Computed values

| Crystal | Case | Theory | Remark | log10 of the net turnover frequency in s⁻¹ at 150 °C, neglecting competing reactions | log10 of the net turnover frequency in s⁻¹ at 250 °C, neglecting competing reactions | log10 of the net turnover frequency in s⁻¹ at 350 °C, neglecting competing reactions |
|---|---|---|---|---|---|---|
| non-crystalline SiO2 with 4.1 surface OH groups per square nanometer | reaction O-[C4H12NSi]* + Ru(acac)3 → O-Ru(acac)2* + [C4H12NSi]acac (Ru(acac)3 = tris(acetylacetonato)ruthenium) at a full inhibitor layer of bis(dimethylamino)dimethylsilane (bound by SiMe2(NMe2)2 + H* → SiC4H12N* + C2H7N; 2.1 per nm²), 10 Pa gas pressure, 1.45 nm² cell | transition-state theory on r²SCAN+rVV10 | not checked against measurements; a higher saddle may lie on the way; crowded by its periodic images; one patch of a glass that a learned potential made; the slab has a lower form; with estimated vibrations | -38.3 | -31.9 | -27.6 |